Simulation summary

With harmonic phonons (r²SCAN+U, with PBEsol+U's Born charges), we obtain for CdNi2TeO6 [R3, #146] a lowest optical phonon at Γ (negative if imaginary) by r2SCAN+U of 116 cm⁻¹, a highest phonon at Γ without the LO shift by r2SCAN+U of 686 cm⁻¹, a lowest phonon among the waves that double the cell (negative if imaginary) by r2SCAN+U of 83 cm⁻¹, a most imaginary phonon (negative, or 0 if there is none) by r2SCAN+U of 0 cm⁻¹, a top of the phonon spectrum by r2SCAN+U of 697 cm⁻¹ and a mean phonon frequency by r2SCAN+U of 356 cm⁻¹.

With harmonic phonons (r²SCAN+U, with PBEsol+U's Born charges), we obtain for BiFe(BO3)2 [R-3, #148] a lowest optical phonon at Γ (negative if imaginary) by r2SCAN+U of 116 cm⁻¹, a highest phonon at Γ without the LO shift by r2SCAN+U of 1236 cm⁻¹, a lowest phonon among the waves that double the cell (negative if imaginary) by r2SCAN+U of 51 cm⁻¹, a most imaginary phonon (negative, or 0 if there is none) by r2SCAN+U of 0 cm⁻¹, a top of the phonon spectrum by r2SCAN+U of 1336 cm⁻¹ and a mean phonon frequency by r2SCAN+U of 498 cm⁻¹.